r2SCAN gives C40 tantalum digermanide a bulk modulus of 163 GPa.